Simulation summary

crystal & symmetry & functional & remark & onset of direct absorption at 1 per μm [eV] & calculated onset above band gap [eV] & onset of direct absorption at 10 per μm [eV] & direct absorption at 589 nm [per μm] & efficiency of an ideal solar cell 0.5 μm thick by direct absorption [%] \\
\hline
samarium terbium oxide (Sm3TbO6) & R-3 & r²SCAN shifted to the HSE06 gap & 4f levels left out & 5.52 & 0.09 & 6.42 & 0.00 & 0.0 \\
sodium strontium indium bromide (NaSrInBr4) & Imma & r²SCAN+rVV10 shifted to the HSE06 gap & - & 3.82 & 0.29 & 3.87 & 0.00 & 0.2 \\
ZnHPO4·H2O & P-1 & r²SCAN+rVV10 shifted to the HSE06 gap & - & 7.42 & 1.07 & 8.36 & 0.00 & 0.0 \\
Na2NpF6 & C2 & r²SCAN shifted to the HSE06 gap & - & 4.09 & 0.01 & 6.55 & 0.00 & 0.0 \\
Cd3(CO3)(SeO3)(OH)2 & Pnma & r²SCAN+rVV10 shifted to the HSE06 gap & - & 5.32 & 0.45 & 5.89 & 0.00 & 0.0 \\
Sr10N5Br4Cl & R-3m & r²SCAN shifted to the HSE06 gap & - & 2.95 & 0.04 & 3.65 & 0.00 & 5.0 \\
thallium calcium rhodium fluoride (TlCaRhF6) & Imma & r²SCAN shifted to the HSE06 gap & - & 3.83 & 0.31 & 4.08 & 0.00 & 0.2 \\
barium manganese fluoride (Ba2MnF6) & I4/mmm & r²SCAN+U shifted to the HSE06 gap & - & 6.25 & 1.11 & 6.62 & 0.00 & 0.0 \\
SbXe2F9 & Cc & r²SCAN+rVV10 shifted to the HSE06 gap & - & 4.11 & 0.17 & 4.39 & 0.00 & 0.0 \\
rubidium uranium vanadium oxide (RbUV2O8) & P-3m1 & r²SCAN+U shifted to the HSE06 gap & - & 4.47 & 1.11 & 4.65 & 0.00 & 0.0 \\
C4H10Cu2I2N2 & C2/c & r²SCAN+rVV10 shifted to the HSE06 gap & - & 4.26 & 0.46 & 4.78 & 0.00 & 0.0 \\
Ca4MgAl2Si3O14 & P1 & r²SCAN shifted to the HSE06 gap & - & 6.54 & 0.51 & 7.43 & 0.00 & 0.0 \\
CrTa2O5N & Cm & r²SCAN+U shifted to the HSE06 gap & - & 3.57 & 0.36 & 3.91 & 0.00 & 1.2 \\
calcium lanthanum oxide (CaLa2O4) & Pnma & r²SCAN shifted to the HSE06 gap & - & 5.06 & 0.54 & 5.50 & 0.00 & 0.0 \\
Tl2Hg(SeO3)2 & R-3m & r²SCAN shifted to the HSE06 gap & - & 3.50 & 0.21 & 4.50 & 0.00 & 1.2 \\
palladium hafnium fluoride (PdHfF6) & P-31c & r²SCAN shifted to the HSE06 gap & - & 4.44 & 0.00 & 4.49 & 0.00 & 0.0 \\